{"compound": "Sm3FeGaS7", "space_group": "No. 173", "method": "r2SCAN", "bulk over shear modulus": 2.08, "longitudinal sound speed [km/s]": 4.53, "transverse sound speed [km/s]": 2.45, "mean sound speed [km/s]": 2.73, "Debye temperature [K]": 293, "minimum lattice thermal conductivity [W/(m K)]": 0.68}
{"compound": "CsCa(CO3)F", "space_group": "No. 189", "method": "r2SCAN", "bulk over shear modulus": 1.94, "longitudinal sound speed [km/s]": 4.98, "transverse sound speed [km/s]": 2.75, "mean sound speed [km/s]": 3.06, "Debye temperature [K]": 361, "minimum lattice thermal conductivity [W/(m K)]": 0.91}
{"compound": "InNbO4", "space_group": "No. 30", "method": "r2SCAN", "bulk over shear modulus": 2.55, "longitudinal sound speed [km/s]": 6.38, "transverse sound speed [km/s]": 3.24, "mean sound speed [km/s]": 3.63, "Debye temperature [K]": 470, "minimum lattice thermal conductivity [W/(m K)]": 1.4}
{"compound": "Mg3Au4Zn2", "space_group": "C2/m", "method": "r2SCAN", "remark": "metallic, and in good metals electrons carry most of the heat", "bulk over shear modulus": 3.84, "longitudinal sound speed [km/s]": 3.33, "transverse sound speed [km/s]": 1.47, "mean sound speed [km/s]": 1.65, "Debye temperature [K]": 192, "minimum lattice thermal conductivity [W/(m K)]": 0.53}
{"compound": "Mn24Al5", "space_group": "No. 217", "method": "r2SCAN", "remark": "metallic, and in good metals electrons carry most of the heat", "bulk over shear modulus": 1.22, "longitudinal sound speed [km/s]": 5.03, "transverse sound speed [km/s]": 3.15, "mean sound speed [km/s]": 3.47, "Debye temperature [K]": 434, "minimum lattice thermal conductivity [W/(m K)]": 1.1}
{"compound": "HfZrGe4", "space_group": "Amm2", "method": "r2SCAN", "remark": "metallic, and in good metals electrons carry most of the heat", "bulk over shear modulus": 1.54, "longitudinal sound speed [km/s]": 5.09, "transverse sound speed [km/s]": 3.00, "mean sound speed [km/s]": 3.33, "Debye temperature [K]": 378, "minimum lattice thermal conductivity [W/(m K)]": 0.90}
{"compound": "SrRh6Sn3As", "space_group": "No. 187", "method": "r2SCAN", "remark": "metallic, and in good metals electrons carry most of the heat", "bulk over shear modulus": 2.31, "longitudinal sound speed [km/s]": 5.03, "transverse sound speed [km/s]": 2.63, "mean sound speed [km/s]": 2.95, "Debye temperature [K]": 336, "minimum lattice thermal conductivity [W/(m K)]": 0.84}
{"compound": "ZnMnCr2O6", "space_group": "R3", "method": "r2SCAN+U", "bulk over shear modulus": 2.14, "longitudinal sound speed [km/s]": 8.08, "transverse sound speed [km/s]": 4.34, "mean sound speed [km/s]": 4.84, "Debye temperature [K]": 675, "minimum lattice thermal conductivity [W/(m K)]": 2.0}
{"compound": "Cu4Au3Al2", "space_group": "No. 2", "method": "r2SCAN", "remark": "metallic, and in good metals electrons carry most of the heat", "bulk over shear modulus": 4.52, "longitudinal sound speed [km/s]": 4.07, "transverse sound speed [km/s]": 1.68, "mean sound speed [km/s]": 1.90, "Debye temperature [K]": 235, "minimum lattice thermal conductivity [W/(m K)]": 0.71}
{"compound": "Mg8Sn", "space_group": "No. 139", "method": "r2SCAN", "remark": "metallic, and in good metals electrons carry most of the heat", "bulk over shear modulus": 1.95, "longitudinal sound speed [km/s]": 5.28, "transverse sound speed [km/s]": 2.91, "mean sound speed [km/s]": 3.24, "Debye temperature [K]": 342, "minimum lattice thermal conductivity [W/(m K)]": 0.77}
{"compound": "Ca2Pd6Si", "space_group": "No. 166", "method": "r2SCAN", "remark": "metallic, and in good metals electrons carry most of the heat", "bulk over shear modulus": 4.69, "longitudinal sound speed [km/s]": 4.39, "transverse sound speed [km/s]": 1.79, "mean sound speed [km/s]": 2.02, "Debye temperature [K]": 232, "minimum lattice thermal conductivity [W/(m K)]": 0.66}
{"compound": "Zr4Ni3Al16", "space_group": "No. 123", "method": "r2SCAN", "remark": "metallic, and in good metals electrons carry most of the heat", "bulk over shear modulus": 1.89, "longitudinal sound speed [km/s]": 6.81, "transverse sound speed [km/s]": 3.80, "mean sound speed [km/s]": 4.23, "Debye temperature [K]": 498, "minimum lattice thermal conductivity [W/(m K)]": 1.3}